Calculated properties

With r2SCAN ΔSCF on r2SCAN+rVV10 geometries, we obtain for a C atom (bonded to 2 H, C and Al, and to W of the surface; C-C 1.52 Å, C-Al 2.16 Å, C-surface W 2.44 Å) of intact adsorbed AlEt3 on bare W(110) (coverage 0.88 per nm²) (remark: its lab check passed, but had no case like this; at best metastable, as a reacted form is lower) a core-level C 1s binding energy (from the Fermi level, calibrated to one measured line) of 284.18 eV.

Calculations on a C atom (in a molecule with no bond to the surface; bonded to 3 H and C; one of 3 alike) of intact adsorbed GaEt3 on clean CoSi₂(111) surface with Si–Co–Si trilayer termination (coverage 0.91 per nm²) with r2SCAN ΔSCF on r2SCAN+rVV10 geometries (remark: its lab check passed, but had no case like this; at best metastable, as a reacted form is lower) yield a core-level C 1s binding energy (from the Fermi level, calibrated to one measured line) of 283.38 eV.

With r2SCAN ΔSCF on r2SCAN+rVV10 geometries, we obtain for a C atom (bonded to 3 H and C; one of 2 alike) of intact adsorbed acetylacetone (enol) on bare zinc-blende ZnS(110) (coverage 0.82 per nm²) (remark: its lab check passed, but had no case like this) a core-level C 1s binding energy (from the vacuum level of the adsorbate-free surface, calibrated to one measured line) of 291.15 eV.

Calculations on a C atom (bonded to 3 H and O; one of 4 alike) of intact adsorbed Ge(OMe)4 on clean (111) surface of copper (coverage 1.14 per nm²) with RPBE ΔSCF on r2SCAN+rVV10 geometries (remark: its lab check passed, but had no case like this; at best metastable, as a reacted form is lower; the hole is probably overscreened in this small cell; a charge-transfer final state, so the main line may lie higher) yield a core-level C 1s binding energy (from the Fermi level, calibrated to one measured line) of 286.20 eV.

With r2SCAN ΔSCF on r2SCAN+rVV10 geometries, we obtain for a C atom (bonded to N and 2 C, and to Pt of the surface) of intact adsorbed aniline on clean (111) surface of platinum (coverage 0.94 per nm²) (remark: its lab check passed, but had no case like this) a core-level C 1s binding energy (from the Fermi level, calibrated to one measured line) of 285.54 eV.

With r2SCAN ΔSCF on r2SCAN+rVV10 geometries, we obtain for a C atom (in CH5GaN; bonded to 3 H and Ga) of the adsorbed product of the step N-GaMe2* + NH3 → N-GaMe(NH2)* + CH4 (earlier: GaMe3 binds at N-H and loses Me as CH4) on GaN(101̄0) with coadsorbed NH₂ and H, one on each first-layer Ga and N atom, respectively (coverage 1.01 per nm²) (remark: its lab check passed, but had no case like this; the product may have lower forms) a core-level C 1s binding energy (from the vacuum level of the adsorbate-free surface, calibrated to one measured line) of 288.16 eV.

Calculations on a C atom (in C10H24N3W; bonded to N and 3 C; C-N 1.44 Å, C-C 1.53 to 1.54 Å) of the adsorbed product of the step O-H* + W(NtBu)2(NMe2)2 → O-W(NtBu)2(NMe2)* + HNMe2 on (1̄11)-oriented monoclinic HfO₂ after surface hydroxylation (2.3 × 10¹⁴ terminal and 2.3 × 10¹⁴ bridging OH groups/cm²) (coverage 0.76 per nm²) with r2SCAN ΔSCF on r2SCAN+rVV10 geometries (remark: its lab check passed, but had no case like this; the product may have lower forms) yield a core-level C 1s binding energy (from the vacuum level of the adsorbate-free surface, calibrated to one measured line) of 291.20 eV.

With r2SCAN ΔSCF on r2SCAN+rVV10 geometries, we obtain for a C atom (in C2H5; bonded to 2 H and C, and to Ge of the surface) of reacted ZnEt2 (split into C2H5ClZn (with Cl from the slab, on Cl) and C2H5 (on Ge)) on (100)-oriented Si₀.₅Ge₀.₅ in the 2×1 dimer reconstruction with one chemisorbed Cl at every dimer atom (coverage 0.82 per nm²) (remark: its lab check passed, but had no case like this; one random arrangement of the alloy; other products may be lower) a core-level C 1s binding energy (from the vacuum level of the adsorbate-free surface, calibrated to one measured line) of 289.48 eV.

With HSE06 ΔSCF on r2SCAN+rVV10 geometries, we obtain for a C atom (bonded to O and W; one of 6 alike) of intact adsorbed W(CO)6 on monoclinic ZrO₂(1̄11) hydroxylated to 4.5 bridged OH groups/nm² (coverage 0.75 per nm²) (remark: its lab check passed, but had no case like this; less sure, as electrons probably drifted into a level that the hole pulls down) a core-level C 1s binding energy (from the vacuum level of the adsorbate-free surface, calibrated to one measured line) of 293.17 eV.

Calculations on a C atom (bonded to 3 H and In) of intact adsorbed InMe3 on bare cubic TaN(100), distorted (coverage 0.65 per nm²) with RPBE ΔSCF on r2SCAN+rVV10 geometries (remark: its lab check passed, but had no case like this; the thin slab distorts; the surface is metastable, as it has a lower form; the slab is probably too thin, so it may be 0.4 eV off; at best metastable, as a reacted form is lower) yield a core-level C 1s binding energy (from the Fermi level, calibrated to one measured line) of 284.40 eV.

With r2SCAN ΔSCF on r2SCAN+rVV10 geometries, we obtain for a C atom (in CHO2; bonded to H and 2 O) of the adsorbed product of the step OH* + HCOOH → O2CH* + H2O on hydroxylated h-La₂O₃(0001) with 10.0 OH nm⁻² (coverage 0.83 per nm²) (remark: its lab check passed, but had no case like this; one of several forms of this termination; the surface is metastable, as it has a lower form; the product may have lower forms; a little less sure, as it converged slowly) a core-level C 1s binding energy (from the vacuum level of the adsorbate-free surface, calibrated to one measured line) of 292.55 eV.

With r2SCAN ΔSCF on r2SCAN+rVV10 geometries, we obtain for a C atom (in C2H4Ga; bonded to 2 H, C and Ga; one of 2 alike) of the adsorbed product of the step O-GaEt2* → O-Ga(CH2CH2)* + C2H6 (earlier: GaEt3 binds at O-H and loses Et as C2H6) on silanol-terminated SiO₂ (α-cristobalite, (101) face) with 4.9 single ≡Si–OH sites per nm² (coverage 0.61 per nm²) (remark: its lab check passed, but had no case like this; the product may have lower forms) a core-level C 1s binding energy (from the vacuum level of the adsorbate-free surface, calibrated to one measured line) of 288.94 eV.

With RPBE ΔSCF on r2SCAN+rVV10 geometries, we obtain for a C atom (bonded to H, 2 C and Mo; C-C 1.40 to 1.42 Å, C-Mo 2.35 Å; one of 6 alike) of intact adsorbed Mo(C6H6)2 on clean (0001) surface of cobalt (coverage 1.19 per nm²) (remark: its lab check passed, but had no case like this; partly dissociated, with a bond stretched by over 18%) a core-level C 1s binding energy (from the Fermi level, calibrated to one measured line) of 284.65 eV.

With PBEsol ΔSCF on r2SCAN+rVV10 geometries, we obtain for a C atom (in CH3In; bonded to 3 H and In) of reacted InMe3 (split into CH3In (on C and Si), CH3 (on Si) and CH3 (on C)) on bare 4H-SiC(112̄0) (coverage 0.93 per nm²) (remark: its lab check passed, but had no case like this; other products may be lower) a core-level C 1s binding energy (from the vacuum level of the adsorbate-free surface, calibrated to one measured line) of 288.94 eV and a core-level C 1s binding-energy shift (relative to the substrate's own line) of 0.83 eV.

With PBEsol ΔSCF on r2SCAN+rVV10 geometries, we obtain for a C atom (bonded to 2 H, C and S) of intact adsorbed EtSH on bare (11̄02) surface of α-Al₂O₃ (coverage 0.82 per nm²) (remark: its lab check passed, but had no case like this; at best metastable, as a reacted form is lower) a core-level C 1s binding energy (from the vacuum level of the adsorbate-free surface, calibrated to one measured line) of 291.33 eV.

With RPBE ΔSCF on r2SCAN+rVV10 geometries, we obtain for a C atom (bonded to 2 H, C and Si) of intact adsorbed (3-aminopropyl)triethoxysilane on Ru(0001) slab with H adatoms in threefold fcc sites at full monolayer coverage (coverage 0.63 per nm²) (remark: its lab check passed, but had no case like this; at best metastable, as a reacted form is lower; the hole is probably overscreened in this small cell) a core-level C 1s binding energy (from the Fermi level, calibrated to one measured line) of 284.65 eV.

With HSE06 ΔSCF on r2SCAN+rVV10 geometries, we obtain for a C atom (bonded to 2 H, C and S) of intact adsorbed EtSH on a-Ta₂O₅ with OH coverage of 4.7 nm⁻² (coverage 0.79 per nm²) (remark: its lab check passed, but had no case like this; one small patch, and a learned potential made the glass; the surface is metastable, as it has a lower form) a core-level C 1s binding energy (from the vacuum level of the adsorbate-free surface, calibrated to one measured line) of 290.53 eV.

Calculations on a C atom (in C3H7O; bonded to H, O and 2 C) of reacted iPrOH (split into C3H7O (on Si) and H (on N)) on pristine (0001) facet of β-phase Si₃N₄ (coverage 0.67 per nm²) with HSE06 ΔSCF on r2SCAN+rVV10 geometries (remark: its lab check passed, but had no case like this; the surface is metastable, as it has a lower form; other products may be lower) yield a core-level C 1s binding energy (from the vacuum level of the adsorbate-free surface, calibrated to one measured line) of 291.60 eV.

Calculations on a C atom (in CH3; bonded to 3 H, and to In of the surface) of the adsorbed product of the step AlMe3 → AlMe2* + Me* on clean InP(110) slab (coverage 0.68 per nm²) with PBEsol ΔSCF on r2SCAN+rVV10 geometries (remark: its lab check passed, but had no case like this; the product may have lower forms) yield a core-level C 1s binding energy (from the vacuum level of the adsorbate-free surface, calibrated to one measured line) of 287.95 eV.

With RPBE ΔSCF on r2SCAN+rVV10 geometries, we obtain for a C atom (bonded to 3 H and N; one of 3 alike) of intact adsorbed AlH3(NMe3) on bare Rh(111) (coverage 1.01 per nm²) (remark: its lab check passed, but had no case like this; partly dissociated, with a bond stretched by over 18%; the hole is probably overscreened in this small cell; a charge-transfer final state, so the main line may lie higher) a core-level C 1s binding energy (from the Fermi level, calibrated to one measured line) of 287.47 eV.

With PBEsol ΔSCF on r2SCAN+rVV10 geometries, we obtain for a C atom (in C6H5CoO; bonded to O and Co, and to Ti of the surface) of the adsorbed product of the step CoCp(CO)2 → Co(C5H5)(CO)* + CO* on clean TiN(100) slab (coverage 0.86 per nm²) (remark: its lab check passed, but had no case like this; the product may have lower forms) a core-level C 1s binding energy (from the Fermi level, calibrated to one measured line) of 285.53 eV.

With HSE06 ΔSCF on r2SCAN+rVV10 geometries, we obtain for a C atom (in C6H14N; bonded to H, N and 2 C; one of 2 alike) of the adsorbed product of the step SiH3(NiPr2) → SiH3* + NiPr2* on clean Ge(100)-p(2×2) surface with asymmetric dimers (coverage 0.78 per nm²) (remark: its lab check passed, but had no case like this; the product may have lower forms) a core-level C 1s binding energy (from the vacuum level of the adsorbate-free surface, calibrated to one measured line) of 290.33 eV.

Calculations on a C atom (bonded to 2 H and C, and to Ru of the surface) of intact adsorbed (2,4-dimethylpentadienyl)(ethylcyclopentadienyl)ruthenium on bare RuAl(110) (coverage 1.00 per nm²) with PBEsol ΔSCF on r2SCAN+rVV10 geometries (remark: its lab check passed, but had no case like this; partly dissociated, with a bond stretched by over 18%) yield a core-level C 1s binding energy (from the Fermi level, calibrated to one measured line) of 283.98 eV.

With r2SCAN ΔSCF on r2SCAN+rVV10 geometries, we obtain for a C atom (in C9H24N3Zr; bonded to 2 H, N, C and Zr) of reacted Zr(NEtMe)4 (split into C9H24N3Zr (on Mo and O) and C3H8N (on Mo)) on (110) surface of molybdenum with a 2×1 superstructure of oxygen in threefold hollows at half-monolayer coverage (coverage 0.55 per nm²) (remark: its lab check passed, but had no case like this; other products may be lower) a core-level C 1s binding energy (from the Fermi level, calibrated to one measured line) of 285.92 eV.